Calculated properties

When orthorhombic silver metasilicate [P2_12_12_1] is calculated with r2SCANh, the theoretical smallest valence-to-conduction band separation at the same k-point is 1.85 eV, the density is 6.03 g/cm3 and the E_compound − E_competing phases is 8 meV/atom. Measurements on it find a density of 6070 kg/m³ (orthorhombic).

When rhombohedral Zn2TeSe [R3m] is calculated with r²SCAN, the theoretical smallest valence-to-conduction band separation at the same k-point is 1.02 eV. Experimentally, ZnSe0.5Te0.5 (alloy, F-43m) has a band gap of 2.12 eV.

We ran HSE on monoclinic La2ZnSnO6 [P2_1/c] and found that its theoretical smallest valence-to-conduction band separation at the same k-point is 4.69 eV.

We ran HSE on tetragonal sodium yttrium double molybdate [I-4] and found that its theoretical smallest valence-to-conduction band separation at the same k-point is 4.69 eV and its theoretical electronic band gap Eg with SOC included is 4.66 eV.